| crystal | symmetry | case | method | remark | highest optical phonon frequency at Γ [cm^-1] |
|---|---|---|---|---|---|
| hcp Rh | P63/mmc | - | WC | without LO-TO splitting | 245 |
| InBNSb | P3m1 | - | PET-OMat-S (machine-learned potential) | without LO-TO splitting | 812 |
| Na2AuP | Cmcm | +1% uniaxial strain along [001], other dimensions held | PET-MAD-S 1.6 (machine-learned potential) | without LO-TO splitting | 341 |
| stannite copper cadmium tin selenide | I-42m | - | r²SCAN | without LO-TO splitting | 228 |
| Ga3NAs2 | P3m1 | - | PBE | without LO-TO splitting | 547 |
| AgAl3 | Pm-3m | on the lattice of CuAl3 | PBEsol | without LO-TO splitting | 349 |
| Cd2HgS3 | Imm2 | -2.25% biaxial strain in the (001) plane | PBEsol | without LO-TO splitting | 296 |
| tantalum nitride | P63/mmc | - | PBE | without LO-TO splitting | 651 |
| ordered Hf0.25Ti0.75O2 | Cmmm | - | PBEsol | without LO-TO splitting | 799 |
| ZrSSe | C2/m | on the lattice of SnSSe | PBE+D3(BJ) | without LO-TO splitting | 301 |
| Ca3AsSb | Pmm2 | - | PET-OMAD-S (machine-learned potential) | without LO-TO splitting | 241 |
| HfVO4 | P-4m2 | - | MACE-MPA-0 (machine-learned potential) | without LO-TO splitting | 638 |